Computed values

Ba2PtZn6 (space group #164) was studied in r²SCAN, where its interband ε2 at 0.5 eV equals 80, its interband ε2 at 0.75 eV equals 48, its interband ε2 at 1 eV equals 32, its interband ε2 at 1.25 eV equals 21, its interband ε2 at 1.5 eV equals 22 and its interband ε2 at 2 eV equals 16.

CrB-type NbB was studied in r²SCAN, where its interband ε2 at 0.5 eV equals 36, its interband ε2 at 0.75 eV equals 36, its interband ε2 at 1 eV equals 33, its interband ε2 at 1.25 eV equals 33, its interband ε2 at 1.5 eV equals 29 and its interband ε2 at 2 eV equals 21.

Within r²SCAN, Sc3MgGa2 (space group #123) is found to have an interband ε2 at 0.5 eV of 14, an interband ε2 at 0.75 eV of 22, an interband ε2 at 1 eV of 32, an interband ε2 at 1.25 eV of 39, an interband ε2 at 1.5 eV of 38 and an interband ε2 at 2 eV of 24.

Within r²SCAN, AgGa2 (space group P4/mmm) is found to have an interband ε2 at 0.5 eV of 22, an interband ε2 at 0.75 eV of 26, an interband ε2 at 1 eV of 41, an interband ε2 at 1.25 eV of 40, an interband ε2 at 1.5 eV of 34 and an interband ε2 at 2 eV of 25.

Within r²SCAN, PtInGa4 (space group #11) is found to have an interband ε2 at 0.5 eV of 86, an interband ε2 at 0.75 eV of 81, an interband ε2 at 1 eV of 74, an interband ε2 at 1.25 eV of 61, an interband ε2 at 1.5 eV of 48 and an interband ε2 at 2 eV of 30.

Ir5Ga6 (space group #71) was studied in r²SCAN, where its interband ε2 at 0.5 eV equals 60, its interband ε2 at 0.75 eV equals 32, its interband ε2 at 1 eV equals 16, its interband ε2 at 1.25 eV equals 15, its interband ε2 at 1.5 eV equals 20 and its interband ε2 at 2 eV equals 24.

LaIn2Bi2 (space group Cmcm) was studied in r²SCAN+rVV10, where its interband ε2 at 3 eV equals 14 and its interband ε2 at 5 eV equals 5.0.

Au2SnTe3 (space group #164) was studied in r²SCAN+rVV10, where its interband ε2 at 0.5 eV equals 118, its interband ε2 at 0.75 eV equals 95, its interband ε2 at 1 eV equals 59, its interband ε2 at 1.25 eV equals 51, its interband ε2 at 1.5 eV equals 43 and its interband ε2 at 2 eV equals 21.

B2 YPd was studied in r²SCAN, where its interband ε2 at 0.5 eV equals 2.5, its interband ε2 at 0.75 eV equals 2.0, its interband ε2 at 1 eV equals 2.6, its interband ε2 at 1.25 eV equals 8.9, its interband ε2 at 1.5 eV equals 13 and its interband ε2 at 2 eV equals 8.1.

Within r²SCAN, Rh2CuZn (space group #123) is found to have an interband ε2 at 0.5 eV of 87, an interband ε2 at 0.75 eV of 51, an interband ε2 at 1 eV of 28, an interband ε2 at 1.25 eV of 22, an interband ε2 at 1.5 eV of 19 and an interband ε2 at 2 eV of 14.

Within r²SCAN, VNi15Sn4 (space group P4/mmm) is found to have an interband ε2 at 0.5 eV of 51, an interband ε2 at 0.75 eV of 77, an interband ε2 at 1 eV of 78, an interband ε2 at 1.25 eV of 65, an interband ε2 at 1.5 eV of 47 and an interband ε2 at 2 eV of 24.

Mo2As3P (space group Cm) was studied in r²SCAN, where its interband ε2 at 3 eV equals 20 and its interband ε2 at 5 eV equals 20.

Within r²SCAN, YMg7 (space group #139) is found to have an interband ε2 at 0.5 eV of 91, an interband ε2 at 0.75 eV of 49, an interband ε2 at 1 eV of 29, an interband ε2 at 1.25 eV of 35, an interband ε2 at 1.5 eV of 41 and an interband ε2 at 2 eV of 19.

Within r²SCAN, La2Cu2Ga (space group Cmmm) is found to have an interband ε2 at 3 eV of 9.2 and an interband ε2 at 5 eV of 7.1.

Zr3IrCu2 (space group #65) was studied in r²SCAN, where its interband ε2 at 3 eV equals 9.3 and its interband ε2 at 5 eV equals 12.

Y4AuTeSe2 (space group #10) was studied in r²SCAN+rVV10, where its interband ε2 at 0.5 eV equals 33, its interband ε2 at 0.75 eV equals 29, its interband ε2 at 1 eV equals 24, its interband ε2 at 1.25 eV equals 14, its interband ε2 at 1.5 eV equals 12 and its interband ε2 at 2 eV equals 8.2.

Mn7SnN2 (space group #123) was studied in r²SCAN, where its interband ε2 at 3 eV equals 12 and its interband ε2 at 5 eV equals 8.4.

Within r²SCAN, NiAs-type ZrTe is found to have an interband ε2 at 3 eV of 9.8 and an interband ε2 at 5 eV of 11.

Cu3Au2Al (space group #65) was studied in r²SCAN, where its interband ε2 at 0.5 eV equals 106, its interband ε2 at 0.75 eV equals 45, its interband ε2 at 1 eV equals 25, its interband ε2 at 1.25 eV equals 22, its interband ε2 at 1.5 eV equals 13 and its interband ε2 at 2 eV equals 5.4.

Within r²SCAN, Ca3HfTa3N8 (space group R-3m) is found to have an interband ε2 at 0.5 eV of 10, an interband ε2 at 0.75 eV of 1.9, an interband ε2 at 1 eV of 0.54, an interband ε2 at 1.25 eV of 1.7, an interband ε2 at 1.5 eV of 0.53 and an interband ε2 at 2 eV of 0.28.

V4Mo3Ru (space group #47) was studied in r²SCAN, where its interband ε2 at 0.5 eV equals 65, its interband ε2 at 0.75 eV equals 45, its interband ε2 at 1 eV equals 48, its interband ε2 at 1.25 eV equals 44, its interband ε2 at 1.5 eV equals 36 and its interband ε2 at 2 eV equals 32.

Within r²SCAN, TbFeSi (space group #129) is found to have an interband ε2 at 3 eV of 11 and an interband ε2 at 5 eV of 8.6.

Within r²SCAN, MgIrGa4 (space group #51) is found to have an interband ε2 at 3 eV of 24 and an interband ε2 at 5 eV of 8.2.

Y4Mg3Rh2 (space group #10) was studied in r²SCAN, where its interband ε2 at 0.5 eV equals 80, its interband ε2 at 0.75 eV equals 47, its interband ε2 at 1 eV equals 30, its interband ε2 at 1.25 eV equals 24, its interband ε2 at 1.5 eV equals 22 and its interband ε2 at 2 eV equals 16.

Within r²SCAN+rVV10, La4BiSbTe2 (space group #10) is found to have an interband ε2 at 3 eV of 8.9 and an interband ε2 at 5 eV of 9.7.

Within r²SCAN, Sr3RuC4 (space group #12) is found to have an interband ε2 at 0.5 eV of 15, an interband ε2 at 0.75 eV of 8.1, an interband ε2 at 1 eV of 10, an interband ε2 at 1.25 eV of 9.6, an interband ε2 at 1.5 eV of 11 and an interband ε2 at 2 eV of 15.

Zr2Zn3In (space group #69) was studied in r²SCAN, where its interband ε2 at 3 eV equals 11 and its interband ε2 at 5 eV equals 9.1.

La2Cu7Ga3 (space group P2/m) was studied in r²SCAN, where its interband ε2 at 0.5 eV equals 87, its interband ε2 at 0.75 eV equals 56, its interband ε2 at 1 eV equals 35, its interband ε2 at 1.25 eV equals 28, its interband ε2 at 1.5 eV equals 20 and its interband ε2 at 2 eV equals 13.

Within r²SCAN, Ti2MoCu (space group #123) is found to have an interband ε2 at 3 eV of 18 and an interband ε2 at 5 eV of 13.

LiAu2Zn2 (space group #12) was studied in r²SCAN, where its interband ε2 at 3 eV equals 7.9 and its interband ε2 at 5 eV equals 3.8.

Within r²SCAN, LaRuGa6 (space group #123) is found to have an interband ε2 at 3 eV of 16 and an interband ε2 at 5 eV of 9.0.

La8Ge3SbTe4 (space group R-3m) was studied in r²SCAN+rVV10, where its interband ε2 at 0.5 eV equals 0.57, its interband ε2 at 0.75 eV equals 2.3, its interband ε2 at 1 eV equals 7.7, its interband ε2 at 1.25 eV equals 9.9, its interband ε2 at 1.5 eV equals 10 and its interband ε2 at 2 eV equals 7.3.